Simulation summary

Formula	System	Theory	Remark	Vertical level above valence band of amorphous ZrO2 (charge 0 to +1) [eV]	Relaxation energy after the vertical transition (charge 0 to +1) [eV]	Mass-weighted displacement ΔQ between the charge states (+1/0) [amu^½ Å]
hydrogen interstitial near the heterointerface of an amorphous ZrO2 film on amorphous Al2O3	z = 2.7 Å into a-Al2O3 (z = 0 at interface 1), nearest bonded atoms 1 O at q = +1 and 1 Al at q = -1	HSE06 hybrid DFT	one site in one model; one charge is only metastable; this method missed its lab check; includes rebonding	0.11	5.77	5.7